DFT results

When 2H-AlN is calculated with BLYP, the calculated electronic band gap is 4.72 eV. Experiment gives it a band gap of 6.2 eV (2H, direct).